Calculated properties

SnZrF6, freestanding sheet, both in-plane lattice constants changed by -0.5% | PBE | strain energy per atom 0.598 meV atom⁻¹ | average in-plane stress σ2D (+ tensile, − compressive) -0.320 N/m